Computed values

[r2SCAN+rVV10] adsorbed H2O2 on clean GaN(10-10), molecularly adsorbed at 1.01 per nm² (remark: at best metastable, as a reacted form is lower in r2SCAN+rVV10): shortest bond from adsorbate O to surface Ga = 2.05 Å, length of the shortest O-H···N H-bond, measured from the adsorbate H atom to the acceptor = 1.58 Å, largest change in O–H bond distance upon adsorption = 0.085 Å, largest change in d(O–O) from the free to the adsorbed molecule = 0.016 Å